Calculations on a regular Al atom (as a self-trapping site) near the interface of amorphous Al2O3 on amorphous InGaZn4O7 (a-Al₂O₃ side, 2.2 Å from interface 2, site with 4 O nearest neighbors) with TASK (remark: one site in one model; shallow levels aren't counted) yield a thermodynamically stable charge state for all Fermi levels in the gap of amorphous InGaZn₄O₇ of 0.00 e.